{"compound": "the gas-phase reaction AlH2(acac) → AlH2 + acac", "system": "acac: acetylacetonate", "method": "a collision-limit estimate on r²SCAN-D4//PBE0-D3(BJ) with Lindemann falloff", "remark": "not checked against measurements", "upper bound on the rate constant as log10(k/s⁻¹), 300 °C, 100 Pa N₂": -30.9}
{"compound": "gas-phase reaction Si(CH3)3(OC(CF3)(CHC(CF3)(O))) → Si(CH3)2(OC(CF3)(CHC(CF3)(O))) + CH3", "method": "a collision-limit estimate on PBE0-D3(BJ) with Lindemann falloff", "remark": "not checked against measurements", "upper bound on the rate constant as log10(k/s⁻¹), 300 °C, 100 Pa N₂": 4.9}
{"compound": "the gas-phase reaction MoCl3 → MoCl2 + Cl", "method": "a collision-limit estimate on ωB97M(2)//PBE0-D3(BJ) with Lindemann falloff", "remark": "not checked against measurements", "upper bound on the rate constant as log10(k/s⁻¹), 300 °C, 100 Pa N₂": -21.5}
{"compound": "gas-phase reaction MoO2I2 → MoOI2 + O", "method": "a collision-limit estimate on CCSD(T)//PBE0-D3(BJ) with Lindemann falloff", "remark": "not checked against measurements", "upper bound on the rate constant as log10(k/s⁻¹), 300 °C, 100 Pa N₂": -35.7}
{"compound": "gas-phase reaction HfCpCl3 → HfCl3 + Cp", "method": "a collision-limit estimate on r²SCAN-D4//PBE0-D3(BJ) with Lindemann falloff", "remark": "not checked against measurements", "upper bound on the rate constant as log10(k/s⁻¹), 300 °C, 100 Pa N₂": -16.7}
{"compound": "gas-phase reaction Al(MeCp) → Al + MeCp", "method": "a collision-limit estimate on ωB97M-V//PBE0-D3(BJ) with Lindemann falloff", "remark": "not checked against measurements", "upper bound on the rate constant as log10(k/s⁻¹), 300 °C, 100 Pa N₂": -18.2}
{"compound": "gas-phase reaction AlFI2 → AlFI + I", "method": "a collision-limit estimate on PBE0-D3(BJ) with Lindemann falloff", "remark": "not checked against measurements", "upper bound on the rate constant as log10(k/s⁻¹), 300 °C, 100 Pa N₂": -16.0}
{"compound": "gas-phase reaction AlH2(dmap) → AlH(dmap) + H", "system": "dmap: 1-dimethylamino-2-propoxide", "method": "a collision-limit estimate on PBE0-D3(BJ) with Lindemann falloff", "remark": "not checked against measurements", "upper bound on the rate constant as log10(k/s⁻¹), 300 °C, 100 Pa N₂": -15.2}
{"compound": "gas-phase reaction (CH3)2NNH2 → N(CH3)2 + NH2", "method": "a collision-limit estimate on CCSD(T)//PBE0-D3(BJ) with Lindemann falloff", "remark": "not checked against measurements", "upper bound on the rate constant as log10(k/s⁻¹), 300 °C, 100 Pa N₂": -4.7}
{"compound": "gas-phase reaction AlH2(CH3) → AlH(CH3) + H", "method": "a collision-limit estimate on CCSD(T)//PBE0-D3(BJ) with Lindemann falloff", "remark": "not checked against measurements", "upper bound on the rate constant as log10(k/s⁻¹), 300 °C, 100 Pa N₂": -16.1}
{"compound": "gas-phase reaction MoOI2 → MoOI + I", "method": "a collision-limit estimate on CCSD(T)//PBE0-D3(BJ) with Lindemann falloff", "remark": "not checked against measurements", "upper bound on the rate constant as log10(k/s⁻¹), 300 °C, 100 Pa N₂": -14.3}
{"compound": "gas-phase reaction Al(CH3CH(CH2)CH3)I2 → Al(CH3CH(CH2)CH3)I + I", "method": "a collision-limit estimate on PBE0-D3(BJ) with Lindemann falloff", "remark": "not checked against measurements", "upper bound on the rate constant as log10(k/s⁻¹), 300 °C, 100 Pa N₂": -13.6}
{"compound": "the gas-phase reaction Ru(Me-amd)2(CO)2 → Ru(Me-amd)(CO)2 + Me-amd", "system": "Me-amd: N,N'-dimethylacetamidinate", "method": "a collision-limit estimate on CCSD(T)//PBE0-D3(BJ) with Lindemann falloff", "remark": "not checked against measurements; the program warned about an electronic state", "upper bound on the rate constant as log10(k/s⁻¹), 300 °C, 100 Pa N₂": -9.1}
{"compound": "gas-phase reaction MoHCp(CO)3 → MoHCp(CO)2 + CO", "method": "a collision-limit estimate on ωB97M-V//PBE0-D3(BJ) with Lindemann falloff", "remark": "not checked against measurements; a ground state's spin is unsure", "upper bound on the rate constant as log10(k/s⁻¹), 300 °C, 100 Pa N₂": -0.5}
{"compound": "gas-phase reaction Pt(CH2CHCH2)2 → Pt + CH2CHCH2CH2CHCH2", "method": "transition-state theory on ωB97M-V//PBE0-D3(BJ) with Lindemann falloff", "remark": "this method missed its lab check on main-group rates; the saddle lies below the separated products; unsure, as CCSD(T) disagrees; spin-orbit coupling is treated only roughly; a ground state's spin is unsure; the products need a change of spin", "upper bound on the rate constant as log10(k/s⁻¹), 300 °C, 100 Pa N₂": -12.6}
{"compound": "gas-phase reaction NCCHO → HCO + CN", "method": "a collision-limit estimate on ωB97M(2)//PBE0-D3(BJ) with Lindemann falloff", "remark": "not checked against measurements", "upper bound on the rate constant as log10(k/s⁻¹), 300 °C, 100 Pa N₂": -25.6}